DFT results

## palladium platinum boride Pd2PtB in #44
r²SCAN results
real part of the dielectric function at 633 nm: -7.9
dielectric loss factor ε″ at 633 nm wavelength: 18

## Ba2HfO2S2 in #139
r2SCAN shifted to the HSE06 gap results
photon energy hν at the 1 per micron onset of direct absorption: 3.66 eV
theoretical absorption onset relative to the band gap: 0.03 eV
photon energy hν at the 10 per micron onset of direct absorption: 4.22 eV
direct absorption coefficient at 589 nm: 0.00 per μm
ideal solar cell efficiency for a 0.5 μm thick absorber with direct absorption only: 0.6 %

## KBaHgAs in F-43m
r2SCAN+rVV10 results
ΔE_hull: 40 meV/atom
E_coh: 2.52 eV per atom
density ρ: 5.99 g/cm³
E_form (SOC): -0.779 eV per atom

## cesium calcium neptunium sulfide Cs3Ca2NpS6 in #12
r2SCAN+rVV10 results
effective mass m_n* for electrons 19° away from [10−1]: 2.4 m_e
m_e*[010]: 3.9 m_e
effective mass m_n* for electrons 10° away from [101]: 12 m_e